Simulation summary

1. bare amorphous HfO2, tricarbonyl(trimethylenemethane)ruthenium adsorbed, 1.19 nm² cell: transition-state theory on optB88-vdW//r²SCAN+rVV10 (remark: not checked against measurements; one patch of a glass that a learned potential made; the adsorbed molecule has a nearly broken bond) Arrhenius activation energy for molecular desorption (250 °C) 1.05 eV, decadic logarithm of the molecular desorption rate constant in s⁻¹ at 150 °C 6.0, decadic logarithm of the molecular desorption rate constant in s⁻¹ at 250 °C 8.4, decadic logarithm of the molecular desorption rate constant in s⁻¹ at 350 °C 10.0, decadic logarithm of the molecular desorption rate constant in s⁻¹ at 450 °C 11.2
2. amorphous SiO2 film surface with an areal OH density of 4.1/nm², reaction O-H* + RuCpEt(CO)2 → O-RuEt(CO)2* + CpH (RuCpEt(CO)2 = dicarbonyl(cyclopentadienyl)(ethyl)ruthenium) at a full inhibitor layer of bis(dimethylamino)dimethylsilane (bound by SiMe2(NMe2)2 + H* → SiC4H12N* + C2H7N; 2.1 per nm²), cell footprint 1.45 nm²: rev-vdW-DF2//r²SCAN+rVV10 (remark: not checked against measurements; one patch of a glass that a learned potential made; the slab has a lower form) reaction energy from the separated reactants to the adsorbed products 1.67 eV
3. bare TiN(100), (1,3-cyclohexadiene)(p-cymene)ruthenium adsorbed on a full inhibitor layer of bis(dimethylamino)dimethylsilane (bound by SiMe2(NMe2)2 → SiC4H12N* + C2H6N*; 1.1 per nm²), less one molecule per cell,, 1.78 nm² cell: transition-state theory on rev-vdW-DF2//r²SCAN+rVV10 (remark: not checked against measurements; with estimated vibrations) Arrhenius activation energy for molecular desorption (250 °C) 1.01 eV, decadic logarithm of the molecular desorption rate constant in s⁻¹ at 150 °C 6.9, decadic logarithm of the molecular desorption rate constant in s⁻¹ at 250 °C 9.2, decadic logarithm of the molecular desorption rate constant in s⁻¹ at 350 °C 10.7
4. W(110) (clean surface), reaction Mo(cht)(CO)3 → Mo(cht)(CO)2* + CO* (Mo(cht)(CO)3 = tricarbonyl(cycloheptatriene)molybdenum) at a full inhibitor layer of ethanol (bound by EtOH → C2H5O* + ½ H2; 6.7 per nm²), surface cell area 1.48 nm², p = 10 Pa: transition-state theory on r²SCAN+rVV10 (remark: not checked against measurements; a higher saddle may lie on the way; from a constrained structure, not a true saddle; other bonds change too; the inhibitors move aside, over an unknown barrier; the top is only an upper limit; the top may be a constrained point on the way into the layer; with estimated vibrations) log10(A / s⁻¹) for the reaction from the adsorbed state at 250 °C 9.4, decadic logarithm of the rate coefficient in s⁻¹ for reaction out of the adsorbed state at 250 °C -20.0
5. bare Cu(111), tricarbonyl(1,3-cyclohexadiene)ruthenium adsorbed on a full inhibitor layer of acetic acid (bound by AcOH → C2H3O2* + ½ H2; 6.7 per nm²), less one molecule per cell,, 1.48 nm² cell: r²SCAN+rVV10 shortest distance from the molecule's C to an inhibitor's H 2.57 Å, z-position of the precursor Ru relative to the top heavy atom of the undisturbed layer 2.8 Å, adsorbate net charge from Bader analysis 0.00 e
6. bare Ru(0001), reaction MoOCl4 → MoCl4* + O*, 1.01 nm² cell: RPBE//r²SCAN+rVV10 (remark: r2SCAN+rVV10 missed its lab check on barriers; a higher saddle may lie on the way; a lower path may exist) E_TS − E(separated reactants) -1.73 eV, maximum barrier from a local minimum on the reaction path 0.16 eV